Calculated properties

Within GGA-PBE, Al2In2Na3K (P-4m2) (remark: doubtful: it includes the strain energy of another functional's geometry) is found to have an energy of formation of 0.1 eV/atom.

A neutral C vacancy (site 8 of 8) in SnSi7C8 (Cm) (32-atom cell) was studied in HSE06@PBE, where its calculated widest gap near the Fermi level equals 0.504 eV.

Within GGA-PBEsol, N substituting for O in magnesite (MgCO3) (R-3c) (1 in 18) is found to have a calculated widest gap near the Fermi level of 3.271 eV and a calculated gap between filled and empty levels of 1.089 eV.

A phosphorus-for-sulfur substitution (site 2 of 2) in 4H-zinc(II) sulfide (1-in-16 replacement) was studied in GGA-PBE (remark: doubtful: it includes the strain energy of another functional's geometry), where its substitution energy equals 2.3 eV.

Within PET-OMat-S+D3(BJ) (machine-learned potential), a (11-20)-oriented surface of CuPt-ordered GaInAs2 (R3m) (film thickness 4.2 Å) is found to have a surface energy of 0.6 J/m2.

Within r²SCAN, the (001) surface of MoFe2B4 (Immm) (18.8 Å film) (remark: doubtful: it includes the strain energy of another functional's geometry) is found to have a surface energy of 2.1 J/m2.

An isolated sheet of Bi2BrI5 (Cm) (1L) was studied in PBE+D3(BJ), where its mean distance to the nearest neighbour equals 3.022 Å, its height between the outermost atoms equals 3.700 Å, its lattice constant a equals 7.522 Å and its lattice constant b equals 12.89 Å.

Within GGA-PBE, a thin film exposing the (001) face of vanadium monoboride (ca. 9 Å thick, outermost vanadium exchanged for tantalum) is found to have a work function of 3.8 eV.

Within GGA-PBEsol, the (001) surface of Au2Cu3 (C2/m) (16.7 Å film) is found to have a surface energy of 1.4 J/m2. Experimentally, Cu0.6Au0.4 (alloy) has a mean surface energy of 0.93 J/m² (1123 K).

Within PBE+D3(BJ), Sn2GeSe6 (C2/m) is found to have an energy of formation of -0.3 eV/atom.

Within GGA-PBE, a (001)-oriented surface of low cristobalite (silicon dioxide) (film thickness 7.0 Å) is found to have an ionization energy of 8.1 eV. In experiments on SiO2 (amorphous), the ionisation energy is 9.4 eV.

A selenium-for-chlorine substitution (site 1 of 2) in α-molybdenum(III) chloride (1-in-24 replacement) was studied in rVV10, where its net spin moment of the cell equals 1 μB and its largest spin moment on one atom equals 1.287 μB.